Calculated properties

Within transition-state theory on rev-vdW-DF2//r²SCAN+rVV10, the reaction SiCl4(g) → SiCl3* + Cl* (dissociative adsorption) at two neighbouring atoms of a step's edge (bare Si and bare Si) on stepped silicon (001)-(2×1) surface, nonrebonded SB edge structure, all other surface sites capped by H (4.73 nm² supercell) (remark: r2SCAN+rVV10 missed its lab check on barriers; a spin crossing wasn't calculated) is found to have a log10 of the number of barrier crossings per second per free site from the gas at 1 Torr, 400 °C of -0.7, a log10 of the number of barrier crossings per second per free site from the gas at 1 Torr, 600 °C of 0.0, a log10 of the number of barrier crossings per second per free site from the gas at 1 Torr, 800 °C of 0.4, a log10 of the number of barrier crossings per second per free site from the gas at 1 Torr, 1000 °C of 0.8, a common logarithm of the rate constant in s⁻¹ for the adsorbed reactant to cross the barrier at 400 °C of 7.6 and a common logarithm of the rate constant in s⁻¹ for the adsorbed reactant to cross the barrier at 600 °C of 8.7.